According to r2SCAN ΔSCF on HSE06 geometries, an N atom (bonded to 1 Al at 1.87 Å and 3 Ga at 1.92 to 1.95 Å; 3.1 Å from the defect's centre; 3.9 Å into the Al0.25Ga0.75N from the interface at the metal face (0001) of Al0.25Ga0.75N) at a Ga dangling bond (backed by three N) with Si in place of the Ga (charge +1; spin moment 1 μB; 0.8 Å into the Al0.25Ga0.75N from the interface at the metal face (0001) of Al0.25Ga0.75N) in a stack of SiO$_{2}$/Al$_{0.25}$Ga$_{0.75}$N structure with polar interfaces (remark: atoms' shifts narrowly missed their lab check; one small model of the interface; the mean of any spin-split line) has a ΔE$_{B}$(N 1s) relative to the same atom in the defect-free system of 0.48 eV. According to r2SCAN ΔSCF on r2SCAN+rVV10 geometries, a C atom (bonded to 3 H and Ga, and to Al of the surface; C-Ga 2.10 Å, C-surface Al 2.08 Å) of intact adsorbed GaMe3 on AlN(0001) with a 3:4 ratio of adsorbed F to top-layer Al (adsorbed at an areal density of 1.00/nm²) (remark: its lab check passed, but had no case like this; the slab has an unscreened polarization field; the slab's own field lowers the top's lines by roughly 0.55 eV against the substrate's; at best metastable, as a reacted form is lower; a bond of the surface opens) has a C 1s BE (vs. E$_{vac}$ of the adsorbate-free surface, one-point calibration to experiment) of 289.78 eV. At the PBEsol (partly with r2SCAN force constants) + T-matrix and Boltzmann transport level, interstitial Si in beta-Ga2O3 (C2/m) (charge +4, no free-carrier scattering, 1e20 defects/cm³) (remark: the same calculation in r2SCAN missed its lab check on dopants that give free carriers; the defect's scattering is probably a little low; the longest shear waves are probably too slow; rough, as a distortion around the defect is nearly unstable) shows a mean phonon relaxation rate due to defect scattering at 1 THz of 460 ns⁻¹. At the ωB97X-D3(BJ) level, the gas-phase protonolysis of (MeCp)Rh(chd) by CH$_{3}$SH, giving Rh(CH$_{3}$S)(chd) and MeCpH (MeCpH: 1-methylcyclopentadiene, chd: 1,3-cyclohexadiene) shows a 298 K reaction entropy at 1 bar of 20.0 J/(mol K) and a ZPE contribution to the enthalpy of reaction of 3.1 kJ mol⁻¹. According to binary-encounter-Bethe (BEB) theory on G0W0 levels//ωB97X-D3(BJ), gaseous acnac (name: the neutral radical of the 4-methylamino-3-penten-2-onato ligand) (remark: not checked against measurements) has an electron-impact ionisation rate coefficient for Maxwellian electrons at kT = 2 eV of 4e-16 m³/s, an electron-impact ionisation rate coefficient for Maxwellian electrons at kT = 3 eV of 3.3e-15 m³/s, an electron-impact ionisation rate coefficient for Maxwellian electrons at kT = 5 eV of 2.2e-14 m³/s and an electron-impact ionisation rate coefficient for Maxwellian electrons at kT = 10 eV of 1.2e-13 m³/s. At the PBE0-D3(BJ)/SMD//B3LYP-D4 level, HF$_{2}$⁻ attack on Si(SiH$_{3}$)$_{3}$–Br (molecular model of silicon after a halogen etch) in water with rupture of the Si–Br bond (4 additional explicit water molecules, 1 M etchant, associative mechanism) (remark: this method missed its lab check; the change with temperature is unreliable; rough, as its top isn't a saddle) shows a log10 of the Eyring rate constant per bond (s⁻¹) at 80 °C and 1 M etchant of 7.7. According to DFT-r2SCAN, the Zr$_\text{Si}$–O$_\text{i}$ center in low quartz (SiO$_{2}$) (net magnetization 1 μB (q = +1), 0 μB (q = 0)) (remark: it has rearranged away from the named sites; from an extrapolated curve; such values missed their lab check) has an E$_{rel}$ (q = +1, from the q = 0 geometry) of 1.44 eV. According to DFT-HSE06, the Mn$_\text{Ga}$–F$_\text{i}$ center in wurtzite GaN (P6$_{3}$mc, No. 186) (charge -1, spin 2, about Cs symmetry, nucleus: Mn with 1 F at 1.82 Å and 4 N at 1.95 to 2.08 Å, part of the defect and with the most spin) has a N↑ − N↓ in the atom's Voronoi cell of 3.782 electrons, a s-orbital spin population in the atom's PAW sphere of 0.025 electrons, a p-orbital spin population in the atom's PAW sphere of 0.056 electrons and a d contribution to the site's PAW-sphere spin magnetisation of 3.627 electrons.